Computed values

Crystal & Space group & Case & Functional & Remark & Computed bandgap energy [eV] & measured \\
\hline
LiAgAl$_{2}$Sn$_{2}$Se$_{8}$ & Imm2, orthorhombic & under uniaxial strain of +0.5% in the [001] direction & GGA-PBEsol & - & 0.2 & - \\
CeCu2Sn2 & I4/mmm & - & HSE & - & 0.0 & - \\
Rb2CoF6 & Fm-3m & -1.2% uniaxial strain along [001] & HSE & - & 2.5 & - \\
hcp Fe & P63/mmc & +1.2% shear strain between [11-20] and [1-100] & HSE & - & 0.0 & unstrained Fe (phase not stated): band gap = 0 eV (a metal, no gap) \\
CrIr$_{3}$ & P6$_{3}$/mmc, hexagonal & under uniaxial strain of +0.75% in the [0001] direction & r²SCAN & - & 0.0 & - \\
Sn$_{3}$Cd$_{3}$Se$_{5}$Te & P3m1, trigonal & fixed Sn$_{3}$Ge$_{3}$Se$_{5}$Te cell & HSE & - & 0.0 & - \\
Ta$_{2}$HfC & P6$_{3}$/mmc, hexagonal & P = 15 GPa & HSEsol & - & 0.0 & - \\
InGaO$_{3}$ & P6$_{1}$, hexagonal & under uniaxial strain of -2% in the [0001] direction & HSEsol & - & 3.6 & unstrained InGaO3 (β-Ga2O3 type, C2/m): band gap = 3.3 eV (approximate) \\
Tl$_{2}$TaSBr$_{5}$ & I4mm, tetragonal & - & EV93 & - & 2.0 & - \\
K$_{2}$OsO$_{2}$F$_{4}$ & C2/m, monoclinic & - & DD-r2SCANH & - & 5.7 & - \\
YTaO$_{4}$ & Cmc2$_{1}$, orthorhombic & under uniaxial strain of +3% in the [001] direction & DD-r2SCANH & - & 5.8 & unstrained YTaO4 (phase not stated): optical gap = 5.1 eV (absorbance spectrum) \\
AsAlNSb & P3m1 & - & BEEF-vdW & doubtful: the gap is so narrow that the bands may be crossed or inverted & 0.0 & - \\
CdMnSi & P4/nmm & - & HSE & not the ground state & 0.0 & - \\
NbRu4Al3 & Cmmm & - & HSE & - & 0.0 & - \\
SrLaPt$_{2}$P$_{2}$ & P$\bar{3}$m1, trigonal & +2% (0001) biaxial strain, out-of-plane dimension fixed & HSEsol & - & 0.0 & - \\
SrCu$_{2}$PbSb$_{2}$ & P$\bar{3}$m1, trigonal & - & HSE & - & 0.0 & - \\